Calculated properties

With RPBE ΔSCF on r2SCAN+rVV10 geometries, we obtain for a surface Mo atom (bonded to O and 10 Mo, and to O of the adsorbate; 1.1 Å below the adsorbate-free surface's top heavy atom) beside intact adsorbed MeOH on half-monolayer (2×1) phase of O in triply coordinated sites on Mo(110) (adsorption density 0.89 nm⁻²) a binding energy of the Mo 3d5/2 photoemission line (zero at the Fermi level, calibrated using one measured line) of 228.14 eV and a Mo 3d5/2 binding energy shift relative to the substrate peak of 0.24 eV.